| Formula | Space group | Case | Functional | Remark | Result |
|---|---|---|---|---|---|
| BaCuRuAs2 | No. 119 | neutral Ru vacancy, 25-atom cell, chemical potentials of the pure elements | DFT-PBE | - | formation energy 0.29 eV |
| InSbTe3 | R3m | - | DFT (LDA) | - | volume 30.4 Å3/atom |
| B2 NiAl (110) surface | No. 221 | film thickness 12.3 Å | DFT-PBEsol | doubtful: it includes the strain energy of another functional's geometry | surface energy per unit area 1.83 J/m^2 |
| AlSb2BiTe5 | P3m1 | neutral Sb-on-Te antisite (site 4 of 5), 36-atom cell | rev-vdW-DF2 | doubtful: the average over energy may be far from the value at the Fermi level itself, and can even change the other way | density of electronic states g(E) within roughly 0.4 eV on either side of the Fermi level 0.303 states/eV per atom |
| ordered Zr0.2Ti0.8N | No. 87 | - | DFT-PBEsol | - | formation enthalpy -1.88 eV atom⁻¹ |
| FeB (001) surface | No. 63 | film thickness 4.4 Å | PET-OMat-S (machine-learned potential) | - | surface energy per unit area 3.09 J/m^2 |
| D019 WCo3 (0001) surface | No. 194 | film thickness 4.0 Å | DFT-PBE | - | density of electronic states g(E) within roughly 0.2 eV on either side of the Fermi level 1.109 states/eV per atom; spin polarization near the Fermi level -68.26 %; highest spin moment of any atom 0.766 μ_B |
| ordered In0.5Al0.5N (100) surface | No. 33 | film thickness 8.6 Å | DFT (LDA) | doubtful: it includes the strain energy of another functional's geometry | surface energy per unit area 1.97 J/m^2 |